DFT results

r2SCAN run on calcium-doped wurtzite ZnS (41.7% of cation sites), stress-free, Zn28Ca20S48 SQS supercell, one configuration (remark: the same calculation in HSE06 missed its lab check) finished: computed VBM–CBM gap (counting any defect levels) = 2.7 eV
HSE06 on r2SCAN+rVV10 geometries run on Hf0.5Zr0.5O2:(Sc,V) in the polar Pca2₁ phase, on 9.38% and 9.38% of cation sites respectively, cell relaxed to zero stress, single Hf13Zr13Sc3V3O64 SQS, lowest-energy polarization inversion path found with no imposed uniformity, 32 f.u. finished: computed VBM–CBM gap (at the transition state) = 3.8 eV